Calculated properties

crystal & symmetry & system & method & remark & result \\
\hline
LiMnAs & P4/nmm & neutral vacancy on the As sublattice, 24-atom cell, from the pure elements & PET-OMat-S (machine-learned potential) & not the ground state & E$_{form}$ 3.12 eV \\
Mo$_2$S$_2$SeTe & P3m1 & Al on the Mo site (site 4 of 4), 1 in 12 & rVV10 & doubtful: the moment doesn't fit the electron count, so bands are partly filled on this k-mesh & M$_{tot}$ per cell 0.769 Bohr magnetons; maximum atom-resolved spin moment 0.193 Bohr magnetons \\